Simulation summary

According to PBEsol, diffusion of the substitutional Co–V_Rh complex along the [1-10]-axis Σ3 (111) symmetric tilt grain boundary of RhAl (CsCl type) (remark: not checked against measurements) has a segregation energy of the defect from the RhAl lattice interior (negative = trapped at the boundary) of -0.21 eV.